First-principles data

Task: estimate the rev-vdW-DF2//r2SCAN+rVV10 result for the reaction Hf* + F* + CH3COOH(g) → Hf(CH3COO)* + HF(g) at a top Hf atom (originally bonded to 6 F; already out on the surface, 6.3 Å from its lattice site) on fluorinated monoclinic HfO2(-111), with 18.3 F per nm² (in a rebuilt form of the surface, 1.31 nm² cell) (remark: not checked against measurements; the surface has many rebuilt forms, and lower ones may exist; the surface is metastable, as it has a lower form).
Answer: ΔE of ligand uptake -0.40 eV